An O atom (of a hydroxyl; neighbours Zn at 2.20 Å (which has 4 O), In at 2.21 Å (5 O), In at 2.26 Å (5 O); H at 0.975 Å; 0.97 Å from the defect) at interstitial H (charge +1; as a hydroxyl; nearest metals Zn at 2.6 Å, In at 2.6 Å, In at 2.7 Å, Zn at 2.9 Å and Zn at 3.1 Å) in low-density a-InGaZnO4 model with ρ = 5.24 g·cm⁻³ (1 eV broadening, energy scale calibrated to ZnO's measured peak) was studied in r2SCAN with a full core hole (remark: not checked against measurements; a learned potential made the glass), where its O K-edge XAS cross section at the maximum of the sole peak equals 1.39 Mb.